Computed values

| crystal | space group | theory | remark | result |
|---|---|---|---|---|
| Fddd TiSi2(010) on P63mc BeO(11-20) | - | r²SCAN+rVV10 | - | minimum distance across the interface d_min 1.98 Å; interface dipole potential step ΔV 0.646 eV |
| I4_1md NbP(001) deposited on P2_12_12_1 Ag2GeO3(001) | - | r²SCAN+rVV10 with HSE06 band edges | this method failed a lab check: a barrier's change between two metals on one substrate | n-type Schottky barrier height -0.0655 eV; p-type Schottky barrier height 1.30 eV |
| Im-3m Li(110)/Fm-3m Ag(110), lattice match 4 | - | r²SCAN+rVV10 | - | W_sep 1.81 J m-2; minimum distance across the interface d_min 2.59 Å; work function of Li minus that of Ag -1.00 eV |
| Fm-3m NbN(100)/Pm-3m PrCd(100) | - | r²SCAN+rVV10 | - | W_sep 1.95 J m-2; minimum distance across the interface d_min 2.50 Å; work function of NbN minus that of PrCd 0.393 eV |
| hexagonal Zr6Ti4Al3Sb3 | P-62m | DFT-r2SCAN | - | volume 19.9 Å3/atom |
| Fm-3m Ir(110) deposited on C2/m Zn2V2O7(021) | - | r²SCAN+rVV10 with HSE06 band edges | this method failed a lab check: a barrier's change between two metals on one substrate | n-type Schottky barrier height 0.269 eV; p-type Schottky barrier height 3.18 eV |
| P-6m2 NbN(10-10) on I-4 InPS4(100) | - | r²SCAN+rVV10 | - | minimum distance across the interface d_min 3.07 Å; interface dipole potential step ΔV 0.276 eV |
| Pmmn Ag3Sn(100)/I4/mcm CuAl2(101) | - | r²SCAN+rVV10 | - | W_sep 1.81 J m-2; minimum distance across the interface d_min 2.54 Å; work function of Ag3Sn minus that of CuAl2 -0.0874 eV |
| junction between In0.8125Ga0.1875P and In0.9375Al0.0625P (substrate: InP(110)) | - | HSE06 + spin-orbit coupling | - | conduction-band edge of In0.9375Al0.0625P above that of In0.8125Ga0.1875P 0.0844 eV; valence-band edge of In0.8125Ga0.1875P above that of In0.9375Al0.0625P 0.0734 eV; theoretical Eg(In0.8125Ga0.1875P) 1.31 eV; theoretical Eg(In0.9375Al0.0625P) 1.47 eV |
| Pnma TiSi(001)/F-43m GaP(110) | - | r²SCAN+rVV10 | - | minimum distance across the interface d_min 2.26 Å; interface dipole potential step ΔV -0.792 eV |
| R-3c RhF3(01-12) deposited on P3_221 SiO2(10-10) | - | r²SCAN+rVV10 with HSE06 band edges | - | conduction-band edge of RhF3 above that of SiO2 -2.97 eV |
| tetragonal TaRh4Al5 | P4/mmm | DFT-r2SCAN | - | shear modulus G 109 GPa; modulus of elasticity 277 GPa |
| P63/mmc BN(0001) on F-43m InAs(110) | - | r²SCAN+rVV10 with HSE06 band edges | - | valence-band edge of BN above that of InAs -1.54 eV; conduction-band edge of BN above that of InAs 3.68 eV |
| Sr/InGaAs2(110) | - | r²SCAN with HSE06 band edges | this method failed a lab check: a barrier's change between two contacts on one III–V crystal; this method failed a lab check: a barrier's change between two nitrides or other such compounds on Si or Ge | n-type Schottky barrier height -0.223 eV; p-type Schottky barrier height 0.742 eV |
| P6_3mc GaN(11-20) deposited on I-4 Cu2ZnSnS4(100), lattice match 2 | - | r²SCAN+rVV10 with HSE06 band edges | - | valence-band edge of GaN above that of Cu2ZnSnS4 -1.75 eV; conduction-band edge of GaN above that of Cu2ZnSnS4 0.118 eV |
| Na(110) on Ti-terminated Ti2AlN(0001) | - | r²SCAN+rVV10 | - | W_sep 1.41 J m-2; work of adhesion (capped at twice the metal surface energy) 0.526 J m-2; equilibrium contact angle 0 degrees; film–substrate separation 2.85 Å |